| crystal | space group | system | theory | remark | result |
|---|---|---|---|---|---|
| Hf<sub>3</sub>Ge<sub>2</sub> | P4/mbm | Mg<sub>Ge</sub> defect, substitution level 1/12 | HSE06 hybrid DFT | - | near-Fermi-level density of states (DOS, window half-width ≈ 0.4 eV) 0.516 states/eV per atom |
| Co<sub>3</sub>In<sub>2</sub>O<sub>8</sub>(110) surface | C2/m | t<sub>film</sub> = 4.9 Å | PET-OMat-S (machine-learned potential) | - | surface energy 1.0 J/m² |
| SnPO<sub>3</sub>F | P2<sub>1</sub>/c | ultrathin sheet, 1L | rVV10 | - | ionization potential (IP) 6.9 eV |
| RhPdAs | - | (10-10)-cut slab, approximately 11 Å thick, indexed in the ordered unit cell, with Ni on the outermost Pd sites | SOGGA | - | work function Φ 4.7 eV |
| Ta<sub>5</sub>AlSi<sub>2</sub> | Fmmm | Sn<sub>Al</sub> defect, substitution level 1/4 | r2SCAN meta-GGA | - | substitution energy 0.9 eV |
| PdSbF6 | Fm-3m | neutral Pd vacancy, 32-atom cell | HSE06 hybrid DFT | doubtful: the run may have ended in a false, metastable or unconverged electronic or spin state | near-Fermi-level density of states (DOS, window half-width ≈ 0.4 eV) 0.250 states/eV per atom |
| HfTa<sub>3</sub>WC<sub>5</sub>(110) surface | I4mm | t<sub>film</sub> = 4.5 Å | r2SCAN meta-GGA | - | work function Φ 3.3 eV |
| TaNb12Sb3 | Pmmm | - | HISS | - | near-Fermi-level density of states (DOS, window half-width ≈ 0.4 eV) 0.479 states/eV per atom |
| Ca<sub>3</sub>Pd<sub>8</sub>Au | R3m | Zn<sub>Au</sub> defect, substitution level 1/4 | SG4 | doubtful: it includes the strain energy of another functional's geometry | substitution energy -0.1 eV |
| SnW<sub>2</sub>MoS<sub>8</sub> | P-6m2 | - | rVV10 | - | near-Fermi-level density of states (DOS, window half-width ≈ 0.4 eV) 0.088 states/eV per atom |
| Mg3Pb4S3Se4 | R3m | Sn substituting for Pb (site 2 of 4), 8.33% Sn | HSE06 hybrid DFT | - | unit-cell parameter a 4.048 Å; unit-cell parameter c 71.37 Å; mean distance between the dopant and its 6 nearest neighbours 2.993 Å; volumetric strain based on volume per atom -0.252 % |
| Y<sub>3</sub>AuAl<sub>3</sub>Ge<sub>2</sub> | P-62m | - | r2SCAN+SOC | - | near-Fermi-level density of states (DOS, window half-width ≈ 0.2 eV) 0.463 states/eV per atom |